crystal & space group & case & functional & remark & result \\
\hline
Fr2Se2Zn & Ibam & neutral Se vacancy, 30-atom simulation cell, with respect to the elemental phases & PBEsol & - & energy of formation 3.25 eV \\
Cd5S3Te2 & R3m & (11-20) surface, 6.4 Å film & r2SCAN & - & theoretical lowest direct band-gap energy E_dir 1.929 eV \\
InGa5AlAs7 & R3m & neutral Ga vacancy (site 2 of 5), 42-atom cell, from the pure elements & PBEsol & doubtful & energy of formation 3.25 eV \\
NiSbSn & R-3m & - & LDA & - & mean atomic volume 19.9 Å³/atom \\